At the r²SCAN+rVV10 level, a surface Ge atom (bonded to 4 Ge; 3.3 Å below the surface's top heavy atom; one of 8 alike) of Ge(100)-(2×1) with the dangling bond of every dimer atom saturated by one Cl shows a smallest bond length d(Ge–Ge) of 2.45 Å and a Ge-Ge bond length (max) of 2.47 Å.